Task: estimate the r2SCAN+rVV10 result for a KSmS2(0001)/GaAs(111)B stack, lattice match 2.
Answer: interface separation energy 0.716 J/m2, closest atomic contact across the interface 2.38 Å and dipole potential step across the interface -3.91 eV

Q: What does r2SCAN+rVV10 give for an YPt3(100)/MnPt(001) stack?
A: The interface separation energy is 5.52 J/m2, the closest atomic contact across the interface is 2.66 Å and the Φ(film) − Φ(substrate) is 0.849 eV.

Task: estimate the r2SCAN result for a (112) slab of CuHfSiAs (space group P4/nmm, No. 129).
Answer: vacuum work function 4.45 eV

Q: What does r2SCAN+rVV10 give for a film of Ni(111) on monoclinic tungsten trioxide-structured WO3(001) (remark: this method failed a lab check: a work of adhesion's change between two substrates)?
A: The work of interfacial separation per unit area is 0.960 J/m2, the metal–substrate work of adhesion W_a (not exceeding 2σ_metal) is 0.956 J/m2 and the wetting angle is 128 °.

Task: estimate the r2SCAN+rVV10 with HSE06 band edges result for KNbO3(010) with a Ba3MgNb2O9(11-20) overlayer.
Answer: valence band discontinuity ΔE_v (positive if higher in the film) -0.0861 eV and conduction band discontinuity ΔE_c (positive if higher in the film) 0.882 eV

Task: estimate the r2SCAN+rVV10 result for Fm-3m Ni(100) on P21/m HfS3(001), fit 2 (remark: this method failed a lab check: work of separation).
Answer: interface separation energy 2.04 J/m2

Q: What does r2SCAN+rVV10 give for a BaAgP(10-10)/MgTa2O6(100) stack?
A: The interface separation energy is 0.846 J/m2, the closest atomic contact across the interface is 2.09 Å and the dipole potential step across the interface is -1.20 eV.

Task: estimate the r2SCAN+rVV10 result for P-6m2 MoP(0001) on I41/amd TiO2(112).
Answer: closest atomic contact across the interface 1.96 Å and dipole potential step across the interface -1.19 eV